Computed values

Formula, Symmetry, System, Theory, Volume [A^3/atom]
triclinic S₅Sc₂, "P1̄, #2", -, r²SCAN+rVV10, 23.0
Ba3N2, R-3c, -, r²SCAN, 26.5
hexagonal AlCo₄La₂, "P6̄m2, #187", -, r²SCAN, 17.9
MoBe3, Pm-3m, -, r²SCAN, 10.0
tetragonal Sb₃SrZn, "P4/nmm, #129", -, r²SCAN, 29.9
monoclinic Bi₃SbTe₆, "P2₁/m, #11", -, r²SCAN+rVV10, 34.7
monoclinic AlB₃Ga₂, "P2₁/m, #11", -, r²SCAN, 11.7
CaIrO4, P2/c, -, HSE06, 12.9
Ruddlesden–Popper F₂Fe₂O₅Sr₃, -, -, r²SCAN, 13.4
rhombohedral Ga₄O₅, "R3̄m, #166", -, r²SCAN, 11.7
monoclinic Al₃HfSi, "Cm, #8", -, r²SCAN, 16.6
CoSnO4, P2/m, -, r²SCAN+U+rVV10, 10.5
monoclinic La₂O₅Sr₂, "C2/m, #12", -, r²SCAN, 17.7
tetragonal HfNZn, "P4/nmm, #129", -, r²SCAN, 13.4
Sn2NI, C2/c, -, r²SCAN+rVV10, 27.1
orthorhombic AlBa₂N₃Ni, "Cmcm, #63", -, r²SCAN, 18.3
cubic BNi₂Pd₆, "Fm3̄m, #225", -, r²SCAN, 13.7
ZrTiVMn3, P63mc, -, PBEsol, 13.5
Fe3GaO6, Pna21, -, HSE06, 10.5
tetragonal CaGa₂GeN₄, "I4̄2m, #121", ISPIN = 1, r²SCAN, 12.4
monoclinic Al₂NbO₅, "P2₁/c, #14", -, r²SCAN, 9.7
Sr2Ga3Si4, P-3m1, -, r²SCAN, 24.4
BaIrTe3, Pnma, -, r²SCAN+rVV10, 29.9
orthorhombic Ga₂Ge₃In, "Ama2, #40", -, r²SCAN, 22.7